Simulation summary

transition-state theory on r2SCAN+rVV10 predicts that a lone Pd ad-atom on Cu(111) (remark: this method missed its lab check on barriers; only a scale, as the barrier is under 3 kT) has a single-path hopping rate in the most favorable direction at 25 °C of 3.2e+11 s⁻¹, a single-path hopping rate in the most favorable direction at 100 °C of 4.5e+11 s⁻¹, a single-path hopping rate in the most favorable direction at 250 °C of 6.8e+11 s⁻¹ and a single-path hopping rate in the most favorable direction at 400 °C of 8.5e+11 s⁻¹.
transition-state theory on r2SCAN+rVV10 gives a single Ru adatom on one layer of pseudomorphic Rh on Ru(0001) (remark: not checked against measurements; the added element's arrangement is assumed) a single-path hopping rate in the most favorable direction at 25 °C of 9.2e+08 s⁻¹, a single-path hopping rate in the most favorable direction at 100 °C of 4.3e+09 s⁻¹, a single-path hopping rate in the most favorable direction at 250 °C of 2.5e+10 s⁻¹ and a single-path hopping rate in the most favorable direction at 400 °C of 6.7e+10 s⁻¹.